Calculated properties

a Si dangling bond (backed by two Si and one Ge) near the interface of HfO2/SiO2 on Si0.75Ge0.25(001) strained to Si (0.4 Å into the Si0.75Ge0.25 from interface 1, the upper (001) face of Si0.75Ge0.25 against SiO2, total charge +1, reaction: Si-H + H in a bond of the channel → bare Si + H2) was studied in r²SCAN + harmonic transition-state theory (remark: one path at one site in one model; only H's modes are counted; no tunnelling; the same calculation in HSE06 missed its lab check), where its kinetic isotope effect on the reverse rate, hydrogen over deuterium (at 125 °C) equals 2.5 and its kinetic isotope effect on the reverse rate, hydrogen over deuterium (at 400 °C) equals 2.2.
Sc(C2H5)Br2(ads) → ScBr2(ads) + C2H5(ads) on mixed-terminated (Al/Sc) Al3Sc(111) was studied in harmonic transition-state theory on RPBE//rev-vdW-DF2, where its log10 of the forward rate constant in s⁻¹ (200 °C) equals 6.7, its log10 of the forward rate constant in s⁻¹ (300 °C) equals 7.7, its log10 of the forward rate constant in s⁻¹ (400 °C) equals 8.5 and its log10 of the backward rate constant in s⁻¹ (300 °C, per site at unit coverages) equals 9.4.